With HSE06, we obtain for a titanium vacancy in rutile (titanium(IV) oxide) (charge -1, spin 1/2, about C1 symmetry, nucleus: O with 3 Ti at 1.95 to 1.97 Å, 3.45 Å from the atom with the most spin) (remark: this charge is never the stable one; the state is in doubt) a PAW-sphere p spin population of the atom of 0.015 electrons. Calculations on GaN (wurtzite), Gd content 8.33% of cation sites (cell relaxed to zero stress, single Ga44Gd4N48 SQS, all units switched together via the layered hexagonal phase) with LDA (remark: not checked against measurements) yield a ΔEsw (switching barrier) of 413.2 meV per formula unit and a ΔE between final and initial polarization states, E_final − E_initial, with dopants kept on their original sites of 0.4 meV per formula unit. With r2SCAN + SOC, we obtain for tetragonal hafnium silicon telluride [P4/nmm] (r2SCAN lattice parameters and atomic positions) (remark: without dispersion, so weakly bound layers or chains may lie too far apart) a Sharvin conductance per unit area through the (001) plane of 0.0609 ×10¹⁵ S/m², a Sharvin conductance per unit area through the (100) plane of 0.323 ×10¹⁵ S/m², a Sharvin conductance per unit area through the (110) plane of 0.312 ×10¹⁵ S/m², a Sharvin conductance per unit area through the (101) plane of 0.306 ×10¹⁵ S/m² and a Sharvin conductance per unit area through the (111) plane of 0.303 ×10¹⁵ S/m². With r2SCAN ΔSCF on r2SCAN+rVV10 geometries, we obtain for a C atom (bonded to 3 H and C, and to Ru of the surface) of intact adsorbed acetylacetone (enol) on bare Ru(0001) (coverage 0.99 per nm²) (remark: its lab check passed, but had no case like this) a C 1s BE (vs. EF, one-point calibration to experiment) of 285.01 eV. Calculations on the gas-phase reaction CH2CHCHCCCH2 → CH2CHCCCCH + H2 with transition-state theory on r2SCAN-D4//PBE0-D3(BJ) with Lindemann falloff (remark: the same calculation in ωB97M-V missed its lab check on main-group rates) yield a log₁₀ of the unimolecular rate constant k_uni (s⁻¹) at 300 °C in 100 Pa of N2 of -16.9. Calculations on the aqueous equilibrium [Fe(H2O)6]²⁺ + C3H4N2 ⇌ [Fe(C3H4N2)(H2O)5]²⁺ + H2O (ligand, in any protonation state: pyrazole) with r2SCAN-D4/SMD//B3LYP-D4 with 12 explicit outer waters (remark: the same calculation in ωB97M-V/SMD missed its lab check; the method's mean absolute error on like measurements is 1.9 log units) yield a log K for binding at 25 °C of 2.8. With r2SCAN, we obtain for a Zn atom (bonded to 3 O; 3.46 Å from the defect) at an O vacancy holding one H (charge +1; as H on metal; the missing O was bonded to 1 In, 1 Ga and 2 Zn; nearest metals In at 2.0 Å, Zn at 2.3 Å, Zn at 2.4 Å, Ga at 2.7 Å and Zn at 3.5 Å) in amorphous InGaZnO_x (In/Ga/Zn molar ratio 1/1/2) (remark: such values missed their lab check; a learned potential made the glass; includes a lasting rearrangement of the glass) a ⁶⁷Zn NQCC (C_Q) of 49.9 MHz and an asymmetry parameter η of the electric field gradient tensor of 0.58. With r2SCAN, we obtain for a Ga atom (bonded to 4 O; 2.35 Å from the defect) at interstitial H (charge +1; as a hydroxyl; nearest metals Ga at 2.4 Å, Ga at 2.5 Å, Ga at 2.5 Å, Ga at 2.7 Å and Ga at 2.8 Å) in amorphous Ga2O3 (remark: such values missed their lab check; a learned potential made the glass) a ⁷¹Ga quadrupolar coupling constant C_Q of -17.6 MHz and an asymmetry parameter η of the electric field gradient tensor of 0.35. Calculations on NiAs-type nickel bismuthide [P6_3/mmc] with RPBE (remark: not checked against measurements) yield a ħ²ω_p² (Drude, E ∥ a) of 41.7 eV² and a squared Drude plasma frequency (ħω_p)² along c of 29.8 eV². With PBEsol on r2SCAN+rVV10 geometries, we obtain for the short-circuited W(111)/Pca2_1-Hf0.5Zr0.5O2(001)/W(111) heterostructure (single-domain ordered-alloy slab with 8 cation planes, bcc tungsten strained to fit it, atomically abrupt interfaces, polarization measured from the cubic fluorite structure) (remark: not checked against measurements; the electrode is strained by up to 6.7%) an out-of-plane E-field in the film (negative if depolarizing) of 3.3 MV/cm. With r2SCAN+rVV10, we obtain for one Sc atom on a freestanding ML h-BN membrane with a tetra-vacancy (B site and its three nearest-neighbour sites empty) (remark: not checked against measurements; the atom falls into the opening, which then holds it; leaving the opening costs more) an Eb for penetration through the sheet, from the landing site of 0.00 eV. Calculations on Si-H bond cleavage in Si(GeH3)(OH)2-H (SiGe cluster model) by aqueous HF (3 additional explicit H₂O, etchant at 1 mol L⁻¹, associative reaction path) with ωB97M-V/C-PCM//B3LYP-D4 (remark: this method missed its lab check) yield a Gibbs free energy barrier at 25 °C (largest rise from the reactants or any preceding minimum) of 68.7 kJ/mol and a log10(k_Eyring/s⁻¹) per bond at 25 °C with 1 mol/L etchant of 0.8. Calculations on Mg in solid solution in orthorhombic nickel monosilicide [Pnma] (chemical-potential range limited by precipitation of the pure elements or by vacancies forming spontaneously, without other compounds as competing phases) with optB86b-vdW on r2SCAN geometries (remark: not checked against measurements) yield an activation energy for interstitial diffusion at equilibrium under Ni-rich conditions, referenced to the most stable site of 4.91 eV and an activation energy for interstitial diffusion at equilibrium under Si-rich conditions, referenced to the most stable site of 3.93 eV. Calculations on a free-standing (110) film of 6 cation layers cut from tetragonal (P42/nmc) Hf0.5Zr0.5O2 (indexed on a 3.6 × 3.6 × 5.2 Å cell, Hf and Zr in alternate planes, with 1 × (3 O replaced by 2 N) on each face per 26 Å² cell) with r2SCAN+rVV10 (remark: not checked against measurements; the film left that phase as it relaxed, and what it became depends on the search) yield a slab excess energy over the bulk crystal and isolated NH3 and H2O at 0 K, divided by the combined area of both faces of 4.920 J/m2, an energy with respect to the bulk monoclinic (P21/c) phase and isolated NH3 and H2O molecules at 0 K of 1437.2 meV per cation, a net energy cost per swap of 3 O in the bare film for 2 N, supplied by NH3 with loss of H2O (negative if downhill) of 4.465 eV and an absolute difference in E_vac between the top and bottom surfaces of 0.04 eV. With ωB97M-V/SMD//B3LYP-D4, we obtain for the SiF3-N(SiH3)2 + HCl reaction in water (Si–N bond breaking, silicon nitride cluster model) (reactants plus 3 explicit H2O, preformed etchant complex conc. 1 M, associative mechanism) (remark: this method missed its lab check) an electronic energy of the adduct (third intermediate) referenced to the infinitely separated reactants of -49.5 kJ/mol, an electronic energy of the fourth transition state relative to the separated reactants (Si-Cl forms and H transfer) of -18.8 kJ/mol, an electronic energy ΔE of the fourth reaction intermediate (adduct) referenced to infinitely separated reactants of -35.5 kJ/mol, an electronic energy of the 5th TS (Si-N bond breaks) minus the sum of the electronic energies of the isolated reactants of -21.8 kJ/mol and an Eel(product complex) − Eel(separated reactants) of -49.8 kJ/mol. Calculations on a C atom (in C6H15O3Si; bonded to 3 H and C; one of 3 alike) of reacted Si(OEt)4 (split into C6H15O3Si (on Mo and O) and C2H5O (on Mo)) on Mo(110)-(2×1)-O (θ = 1/2, 3-fold hollow sites) (areal coverage of 0.89 per square nanometer) with r2SCAN+rVV10 (remark: other products may be lower) yield a r(C-H) of 1.09 angstrom, a bonded C–C distance of 1.51 angstrom and a z coordinate relative to the highest non-hydrogen atom of the slab without adsorbate of 4.0 angstrom. With HSE06, we obtain for an O vacancy holding one H in amorphous InGaZnO4 of low density (4.75 g/cm³) (remark: a learned potential made the glass; not checked against measurements) a site-to-site standard deviation of the minimum single-hop barrier from metal-bound H to a hydroxyl, q = +1 of 0.39 eV and a σ of the lowest single-hop Em over sites (H transfer from metal to metal, charge +1) of 0.62 eV. With LDA, we obtain for wurtzite AlN with Zr on 6.25% of the cation sites and compensating vacancies on 2.08% of the cation sites ((0001) film at +3% biaxial strain, one quasi-random Al44Zr3N48 cell) (remark: not checked against measurements) an ε⊥(0) relative to c at fixed strain of 9.21 and a low-frequency dielectric constant for E ∥ c, clamped cell of 13.37. With HSE06, we obtain for an oxygen vacancy in wurtzite beryllium monoxide [P6_3mc] (lowest formation energy configuration for each q) (remark: not checked against measurements) a defect relaxation volume in charge state +1 at EF = E_VBM of 1.7 Å³, a relaxation volume at charge +1, Fermi level at the bottom of the conduction band of 9.7 Å³, a change in formation energy per unit tensile biaxial strain in the (001) plane for charge state +1 with the Fermi level at the valence band maximum of 13 meV/% and a strain sensitivity of the charged-state formation energy at the VBM, q = +1, uniaxial tensile stress along [100], signed per unit tensile strain of 5 meV/%. With scalar-relativistic r2SCAN, we obtain for an isolated pair of neutral Ne and Ge atoms (lowest electronic state found) an E(HOMO) at a distance of 1.6 Å of -4.17 eV, an E(HOMO) at a distance of 1.8 Å of -4.28 eV, an E(HOMO) at a distance of 2 Å of -4.39 eV, an E(HOMO) at a distance of 2.2 Å of -4.48 eV, an E(HOMO) at a distance of 2.4 Å of -4.55 eV and an E(HOMO) at a distance of 2.6 Å of -4.60 eV. With r2SCAN, we obtain for a free-standing 0.18 nm thick (010) film of Ni2Si [Pnma] (1 atomic layer) (remark: not checked against measurements; magnetic here, unlike the bulk, perhaps spuriously) an energy ΔE above the bulk crystalline phase (T = 0 K) of 1.456 eV atom⁻¹ and an energy relative to bulk, normalised to the nominal surface area (T = 0 K) of 2.02 J/m2. With rev-vdW-DF2, we obtain for the elementary step C2H5* + O* → CH3CH* + OH* on W(110) (remark: not checked against measurements) a reaction energy with each species adsorbed separately of 0.80 eV. With r2SCAN+rVV10, we obtain for the reaction Mg-O + H2O → Mg-OH + H-O of one molecule with one Mg-O bond in amorphous CaMgSi2O6 (at one 2.02 Å bond picked for a low transition state and for a low product, with the attacked Mg bonded to 5 O, and the leaving O to 1 Si, 1 Mg and 1 Ca at angles of 88° and 118° to the bond) (remark: a learned potential made the glass; other bonds change too; the attacked bond doesn't fully break; includes a lasting rearrangement of the glass) a ZPE of the transition state minus that of the free gas and the empty glass of 0.00 eV and a zero-point energy correction to the reaction energy (relative to the free gas and the empty glass) of 0.10 eV. Calculations on Heusler LuNi2Sn (r2SCAN lattice parameters and atomic positions) with r2SCAN yield a ρ₀λ figure of merit in the constant-mean-free-path approximation of 13.0 ×10⁻¹⁶ Ω m².